Calculated properties

Task: estimate the r²SCAN+rVV10 on rescaled PBEsol geometries result for B-steps, running along a close-packed direction with triangular microfacets, on the (111) surface of Pt (Fm-3m) (single-layer height, without reconstruction) (remark: this method missed its lab check; run without spin, though a magnetic state lies lower).
Answer: isolated-step energy per unit length (extrapolated from terrace widths of 5.6 to 15.2 Å) 86.4 meV/Å

Q: What does RPBE on rescaled PBEsol geometries give for the surface step with line direction [1-10] on the (110) plane of Cu (Fm-3m) (single-layer height, without reconstruction) (remark: the same calculation in r2SCAN+rVV10 missed its lab check; not converged with the slab's thickness or the k-mesh)?
A: The isolated-step energy per unit length (extrapolated from terrace widths of 5.4 to 16.1 Å) is -1.1 meV/Å.